Calculated properties

r2SCAN+rVV10//rev-vdW-DF2 predicts that adsorbed RuO(OH) + adsorbed H → adsorbed RuO + adsorbed H2O on Ru/Si-terminated CsCl-type RuSi(110) (remark: this method puts whole depositions too far uphill) has an energy of reaction with all species adsorbed separately of 0.64 eV.
optB88-vdW//r2SCAN+rVV10 predicts that the reaction Hf(NMe2)4 → C8H23HfN4* + H* (by C-H scission; Hf(NMe2)4 = tetrakis(dimethylamido)hafnium) at a full inhibitor layer of butanethiol (bound by BuSH → C4H9S* + ½ H2; 5.7 per nm²), less one molecule per cell, on bare Ru(0001) surface (simulation cell cross-section 1.57 nm²) (remark: not checked against measurements; a product has no bond to the surface, and might desorb) has an energy change of reaction from isolated reactants to adsorbed products of 0.42 eV.
RPBE//rev-vdW-DF2 gives AlH3Cl_ads → AlH3_ads + Cl_ads on aluminum-terminated Al3Ta(110) (remark: this method puts whole depositions too far uphill) an energy of reaction with all species adsorbed separately of -0.10 eV.
RPBE//rev-vdW-DF2 predicts that the dissociation of adsorbed AlCl into adsorbed Al and adsorbed Cl on Al/Rh-terminated RhAl(110) (remark: this method puts whole depositions too far uphill) has an energy of reaction with all species adsorbed separately of 1.17 eV.
r2SCAN+rVV10 predicts that the reaction Cl* + H* → HCl (ligand's removal by adsorbed hydrogen; following HCl → Cl* + H*) on bare Mo(110) (1.12 nm² cell) (remark: not checked against measurements) has a reaction energy to the separated products of 3.11 eV.
optB88-vdW//rev-vdW-DF2 gives CHNH2* ⟶ CHNH* + H* at the Al-terminated (110) facet of γ-phase TiAl (remark: not checked against measurements) an energy of reaction with all species adsorbed separately of -0.71 eV.
rev-vdW-DF2 gives the elementary step CHCCHC* + * → CHCCH* + C* on Ir(111) (remark: not checked against measurements) an energy of reaction with all species adsorbed separately of 0.14 eV.
optB88-vdW//rev-vdW-DF2 predicts that SiH2CH2CHCH2* ⟶ SiHCH2CHCH2* + H* at the Si-terminated (011) facet of PtSi (lattice constants b < a < c) (remark: not checked against measurements) has an energy of reaction with all species adsorbed separately of -0.46 eV.
rev-vdW-DF2 predicts that the reaction Co(CO)* → Co* + CO* on Si-terminated CoSi2(111) precovered with 8.1 O per nm² (cell cross-section 1.12 nm^2) (remark: this method puts whole depositions too far uphill; the surface itself rearranges; the layer rearranges into a lower form than its reference; an adsorbed state may be short-lived; the layer has a lower arrangement that the search missed; the search may have missed a lower arrangement of the layer; may include a further rebuilding of the surface) has an energy of reaction with all species adsorbed separately of -0.14 eV.
rev-vdW-DF2//r2SCAN+rVV10 predicts that the reaction [C2H3O2]* + Mo(NMe2)4 → NMe2* + [C2H3O2]Mo(NMe2)3 (Mo(NMe2)4 = tetrakis(dimethylamido)molybdenum) at a full inhibitor layer of acetic acid (bound by AcOH + NH2* → C2H3O2* + NH3; 4.3 per nm²), less one molecule per cell, on a-Si3N4 with an areal density of 4.3 per nm² for NH2 and 4.3 per nm² for NH (simulation cell cross-section 1.16 nm²) (remark: not checked against measurements; its edge-sharing tetrahedra may be unusually reactive; one patch of a glass that a learned potential made; the slab has a lower form) has an energy change of reaction from isolated reactants to adsorbed products of -1.10 eV and a ΔE_rxn (separated reactants → separated products) of -0.41 eV.
rev-vdW-DF2 predicts that the reaction SiF2N(CH3)2* → N(CH3)2* + SiF2* on Si-terminated tetragonal MoSi2(112) (remark: not checked against measurements) has an energy of reaction with all species adsorbed separately of 0.50 eV.
RPBE//rev-vdW-DF2 predicts that the elementary step CH2C(N)NH2* → CH2C(N)NH* + H* at the Ni/Si-terminated (111) surface of NiSi (remark: not checked against measurements) has an energy of reaction with all species adsorbed separately of -0.26 eV.
r2SCAN+rVV10//rev-vdW-DF2 predicts that RhCl(PF3)2* + Al(CH3)2* → Al(CH3)2Cl* + Rh(PF3)2* on Rh(211) (remark: this method puts whole depositions too far uphill; a bond is so stretched that an adsorbate may be little more than its pieces; the slab's lower magnetic state isn't used) has an energy of reaction with all species adsorbed separately of 0.12 eV.
RPBE//rev-vdW-DF2 gives CO2_ads → CO_ads + O_ads on silicon-terminated Mo5Si3(110) (remark: not checked against measurements) an energy of reaction with all species adsorbed separately of -1.48 eV.
ωB97M-V//r2SCAN+rVV10 predicts that the etch step *Hf + *OH + HCl(g) + H2O(g) → *Hf-Cl + H2O(g) + H2O(g) (HCl turning OH into H2O, with H2O as the proton's relay) on hydroxylated m-HfO2(001) (7.6 bridging OH nm⁻²) (1.06 nm^2 surface supercell) (remark: not checked against measurements) has a ΔE_rxn (separated reactants → separated products) of 0.30 eV, an overall reaction energy at the most favorable site found, separated reactants to separated products of 0.07 eV and a ΔE from separated reactants to adsorbed products, prior to desorption of -1.72 eV.
optB88-vdW//rev-vdW-DF2 predicts that the loss of one H atom from adsorbed CH3CHO to the Cu(111) surface, leaving CH2CHO* and H* (remark: not checked against measurements) has an energy of reaction with all species adsorbed separately of 0.24 eV.
rev-vdW-DF2//r2SCAN+rVV10 predicts that the reaction O-H* + HfCp2Me2 → O-Hf(C5H5)Me2* + CpH (HfCp2Me2 = bis(cyclopentadienyl)dimethylhafnium) on amorphous WO3 with 4.1 × 10¹⁴ OH/cm² (model of W native oxide) (simulation cell cross-section 1.46 nm²) (remark: not checked against measurements; one patch of a glass that a learned potential made) has a ΔE_rxn (separated reactants → separated products) of -0.65 eV.
RPBE//rev-vdW-DF2 predicts that the loss of one Br atom from adsorbed WO2Br to the W(110) surface, leaving WO2* and Br* (remark: this method puts whole depositions too far uphill) has an energy of reaction with all species adsorbed separately of -0.60 eV.
rev-vdW-DF2//r2SCAN+rVV10 predicts that the reaction CH3* + H* → CH4(g) (recombinative desorption) at two neighbouring rebonded atoms at a step's foot (Si-CH3 and Ge-H) on otherwise Cl-covered Si(001)-2×1 with rebonded SB steps (4.73 nm² cell) (remark: not checked against measurements) has a reaction energy to the separated products of 1.78 eV, a ΔE_rxn (adsorbed products, before desorption) of 1.41 eV and an E_des of the gaseous product of 0.37 eV.
RPBE//rev-vdW-DF2 predicts that the surface reaction TiI4* + SiCl3* ⟶ TiI3* + SiCl3I* on the Si-terminated C54-TiSi2(111) slab (remark: this method puts whole depositions too far uphill) has an energy of reaction with all species adsorbed separately of 0.07 eV.
optB88-vdW//rev-vdW-DF2 gives COH* → OH* + C* on the Mo/N-terminated β-Mo2N(001) surface (remark: not checked against measurements) an energy of reaction with all species adsorbed separately of -1.45 eV.
rev-vdW-DF2 predicts that the elementary step CHCHC* → CHC* + CH* on TiN(100) with mixed N/Ti termination (remark: not checked against measurements) has an energy of reaction with all species adsorbed separately of 1.28 eV.
HSE06-D3(BJ)//r2SCAN+rVV10 gives the reaction O-H* + Mo(NMe2)4 → O-Mo(NMe2)3* + HNMe2 (Mo(NMe2)4 = tetrakis(dimethylamido)molybdenum) at a full inhibitor layer of (dimethylamino)trimethylsilane (bound by SiMe3(NMe2) + H* → SiC3H9* + C2H7N; 2.8 per nm²), less one molecule per cell, on a-SiO2 with a surface OH coverage of 4.1 per nm² (simulation cell cross-section 1.45 nm²) (remark: not checked against measurements; its electronic state is in doubt; one patch of a glass that a learned potential made; the slab has a lower form) an energy change of reaction from isolated reactants to adsorbed products of -0.97 eV.